monoclinic SnGeC2 [Cm]; LDA; mixing energy relative to SnC and GeC in the P63mc structure: 26.86 meV per atom